Calculated properties

r2SCAN on HSE06 geometries predicts that a Cu substitutional on Ga (Cu_{Ga}) in GaP (charge -1, spin 1/2, about C1 symmetry, nucleus: P with 1 Cu at 2.30 Å and 3 Ga at 2.34 to 2.36 Å, 2.3 Å from the atom with the most spin) (remark: the isotropic part lacks core polarization) has an isotropic ³¹P hyperfine coupling a of 229 MHz and an axial ³¹P hyperfine coupling b (A∥ = a + 2b) of 71.5 MHz.
r2SCAN on HSE06 geometries gives the complex formed by a Cd substitutional on In and a Cd substitutional on In (Cd_{In}–Cd_{In}) in InP (charge -1, spin 1/2, about C2v symmetry, nucleus: P with 4 In at 2.56 to 2.57 Å, 8.34 Å from the atom with the most spin, mean of 2 alike) (remark: probably depends on the cell's size; the isotropic part lacks core polarization) an isotropic ³¹P hyperfine coupling a of 13.6 MHz and an axial ³¹P hyperfine coupling b (A∥ = a + 2b) of 10.2 MHz.